Simulation summary

Formula	System	Method	Remark	Change in the interfacial barrier E$_{C}$ − E$_{F}$ on ferroelectric switching (P away from minus toward the electrode) [eV]
a shorted capacitor of polar (Pca21) Hf0.5Zr0.5O2 (001) between Ta(110) electrodes	8 cation planes thick, ordered alloy, bcc Ta strained to fit the film, abrupt single-domain model, polarization counted from cubic fluorite	RPBE on r2SCAN+rVV10 geometries	the same calculation in r2SCAN+rVV10 missed its lab check; includes any change in the interface's bonding	-0.57
ferroelectric o-phase (Pca21) HfO$_{2}$ (111) layer between two grounded Ru (0001) contacts	6 cation planes thick, hcp Ru strained to fit the film, abrupt single-domain model, polarization counted from cubic fluorite, with 1/2 O added and 1/2 H added for each outermost cation at its top interface, at the top electrode	PBEsol on r2SCAN+rVV10 geometries	the same calculation in r2SCAN+rVV10 missed its lab check; includes any change in the interface's bonding	0.16